DFT results

With DFT (r2SCAN), we obtain for CoGe2 in Cmce a r2SCAN λ⟨ω²⟩ with spin-orbit correction where applied of 112 meV² and an α²F-weighted log-average phonon energy from r2SCAN, including any correction for SOC of 19.5 meV.
With DFT (r2SCAN), we obtain for Ca6AgIn2 in P42/mnm a r2SCAN λ⟨ω²⟩ with spin-orbit correction where applied of 23 meV², an α²F-weighted log-average phonon energy from r2SCAN, including any correction for SOC of 10.4 meV and a thermodynamic critical magnetic field at 0 K of 0 mT.